r2SCAN+rVV10 run on MnCaBaTe3 in No. 63 finished: electrons per atom (filled shells, Te 5p) = 5.2, band centre from the valence band top (filled shells, Te 5p) = -1.66 eV
r2SCAN+rVV10 run on CdTe in P63/m finished: electrons per atom (filled shells, Cd 4d) = 10, band centre from the valence band top (filled shells, Cd 4d) = -8.28 eV, electrons per atom (filled shells, Te 5s) = 1.9, band centre from the valence band top (filled shells, Te 5s) = -10.61 eV, electrons per atom (filled shells, Te 5p) = 5.1, band centre from the valence band top (filled shells, Te 5p) = -1.79 eV
r2SCAN+rVV10 run on Ba2CeThS6 in P21/c finished: electrons per atom (filled shells, Ba 5p) = 6.0, band centre from the valence band top (filled shells, Ba 5p) = -11.68 eV, electrons per atom (filled shells, Ce 5d) = 2.2, electrons per atom (filled shells, Ce 4f) = 1.0, band centre from the valence band top (filled shells, Ce 4f) = -0.64 eV, electrons per atom (filled shells, Th 6d) = 2.3
r2SCAN+rVV10 run on La3MgAlTe7 in P63 finished: electrons per atom (filled shells, La 5d) = 1.9, electrons per atom (filled shells, La 4f) = 0.2, band centre from the valence band top (filled shells, La 4f) = -1.35 eV, electrons per atom (filled shells, Al 3p) = 1.8, electrons per atom (filled shells, Te 5s) = 1.7, band centre from the valence band top (filled shells, Te 5s) = -10.54 eV
r²SCAN run on Sn2Gd in No. 63 finished: electrons per atom (filled shells, Sn 5p) = 2.6, band centre from the Fermi level (filled shells, Sn 5p) = -2.36 eV
r2SCAN+rVV10 run on C11H8Fe2O8S3 in No. 2 finished: electrons per atom (filled shells, Fe 3d) = 6.9, band centre from the valence band top (filled shells, Fe 3d) = -1.96 eV, electrons per atom (filled shells, H 1s) = 0.6, band centre from the valence band top (filled shells, H 1s) = -5.68 eV, electrons per atom (filled shells, C 2p) = 2.4, band centre from the valence band top (filled shells, C 2p) = -5.79 eV
r2SCAN+rVV10 run on GaEu2I in No. 11 finished: electrons per atom (filled shells, Ga 4p) = 2.2, band centre from the Fermi level (filled shells, Ga 4p) = -1.63 eV, electrons per atom (filled shells, I 5p) = 5.1, band centre from the Fermi level (filled shells, I 5p) = -5.16 eV
r²SCAN run on ScAu8 in I4/mmm finished: electrons per atom (filled shells, Sc 3d) = 1.8, band centre from the Fermi level (filled shells, Sc 3d) = -3.42 eV, electrons per atom (filled shells, Au 5d) = 9.7, band centre from the Fermi level (filled shells, Au 5d) = -4.58 eV
r2SCAN+U run on BaU4O10 in I4/mmm finished: electrons per atom (filled shells, O 2p) = 4.7, band centre from the Fermi level (filled shells, O 2p) = -4.19 eV
r²SCAN run on Ca3Au3Sn in C2/m finished: electrons per atom (filled shells, Au 5d) = 9.8, band centre from the Fermi level (filled shells, Au 5d) = -4.75 eV, electrons per atom (filled shells, Sn 5s) = 1.7, band centre from the Fermi level (filled shells, Sn 5s) = -7.32 eV, electrons per atom (filled shells, Sn 5p) = 3.6, band centre from the Fermi level (filled shells, Sn 5p) = -2.56 eV
r²SCAN run on α-PbGe4O9 finished: electrons per atom (filled shells, Ge 4p) = 1.0, band centre from the valence band top (filled shells, Ge 4p) = -4.03 eV, electrons per atom (filled shells, O 2p) = 5.0, band centre from the valence band top (filled shells, O 2p) = -2.25 eV
r²SCAN run on RaPdSe2O6 in No. 15 finished: electrons per atom (filled shells, Pd 4d) = 8.6, band centre from the valence band top (filled shells, Pd 4d) = -1.71 eV, electrons per atom (filled shells, Se 4p) = 2.1, band centre from the valence band top (filled shells, Se 4p) = -5.63 eV, electrons per atom (filled shells, O 2p) = 4.9, band centre from the valence band top (filled shells, O 2p) = -3.63 eV
r2SCAN+U run on KPuO3Cl in Cmcm finished: electrons per atom (filled shells, K 3p) = 6.0, band centre from the valence band top (filled shells, K 3p) = -11.86 eV, electrons per atom (filled shells, Pu 6d) = 1.6, band centre from the valence band top (filled shells, Pu 6d) = -3.55 eV, electrons per atom (filled shells, Pu 5f) = 4.8, band centre from the valence band top (filled shells, Pu 5f) = -2.02 eV
r2SCAN+rVV10 run on C12H11NO3 in No. 7 finished: electrons per atom (filled shells, N 2p) = 3.5, band centre from the valence band top (filled shells, N 2p) = -6.33 eV
r²SCAN run on Rh2Ni3 in No. 139 finished: electrons per atom (filled shells, Ni 3d) = 8.7, band centre from the Fermi level (filled shells, Ni 3d) = -2.31 eV, electrons per atom (filled shells, Rh 4d) = 8.3, band centre from the Fermi level (filled shells, Rh 4d) = -3.10 eV
r2SCAN+rVV10 run on K2GeP2 in No. 72 finished: electrons per atom (filled shells, K 3p) = 6.0, band centre from the valence band top (filled shells, K 3p) = -14.42 eV, electrons per atom (filled shells, Ge 4s) = 1.3, band centre from the valence band top (filled shells, Ge 4s) = -9.36 eV, electrons per atom (filled shells, Ge 4p) = 2.5, electrons per atom (filled shells, P 3p) = 4.1
r2SCAN+U run on Co3Cu4YO12 in No. 204 finished: electrons per atom (filled shells, O 2p) = 5.0, band centre from the valence band top (filled shells, O 2p) = -3.47 eV
r²SCAN run on ordered K0.5Na1.5CuAs in No. 6 finished: electrons per atom (filled shells, As 4p) = 4.6, band centre from the valence band top (filled shells, As 4p) = -1.81 eV
r2SCAN+rVV10 run on C20H22Mo2N2O8 in No. 2 finished: electrons per atom (filled shells, C 2p) = 2.5, band centre from the valence band top (filled shells, C 2p) = -6.54 eV, electrons per atom (filled shells, O 2p) = 4.7, band centre from the valence band top (filled shells, O 2p) = -5.65 eV
r2SCAN+rVV10 run on C12H14N4S2 in No. 2 finished: electrons per atom (filled shells, S 3p) = 3.9, band centre from the valence band top (filled shells, S 3p) = -2.68 eV
r²SCAN run on Ta4CN3 in No. 221 finished: electrons per atom (filled shells, Ta 5d) = 3.3, band centre from the Fermi level (filled shells, Ta 5d) = -4.81 eV, electrons per atom (filled shells, C 2p) = 3.4, band centre from the Fermi level (filled shells, C 2p) = -5.36 eV, electrons per atom (filled shells, N 2p) = 4.2, band centre from the Fermi level (filled shells, N 2p) = -6.96 eV
r2SCAN+rVV10 run on C10H12O2S4W in P-1 finished: electrons per atom (filled shells, O 2p) = 4.4, band centre from the valence band top (filled shells, O 2p) = -6.61 eV, electrons per atom (filled shells, S 3p) = 4.1, band centre from the valence band top (filled shells, S 3p) = -2.90 eV
r²SCAN run on Mo6FeNi3N2 in P21 finished: electrons per atom (filled shells, Mo 4d) = 5.1, band centre from the Fermi level (filled shells, Mo 4d) = -3.03 eV, electrons per atom (filled shells, Fe 3d) = 6.6, band centre from the Fermi level (filled shells, Fe 3d) = -2.99 eV, electrons per atom (filled shells, Ni 3d) = 8.8, band centre from the Fermi level (filled shells, Ni 3d) = -2.04 eV
r²SCAN run on Al4PtNiCo2 in No. 166 finished: electrons per atom (filled shells, Al 3p) = 2.4, band centre from the Fermi level (filled shells, Al 3p) = -4.67 eV